r2SCAN+rVV10 run on hexagonal MoS2 (0001) deposited on Sr2Sn (101) finished: work of separation per unit area = 0.911 J/m2, shortest interatomic distance across the interface = 2.91 Å, potential step due to the interface dipole = 1.83 eV
r2SCAN+rVV10 run on Au (111) deposited on La3TaO7 (110) (remark: this method failed a lab check: work of separation) finished: work of separation per unit area = 0.759 J/m2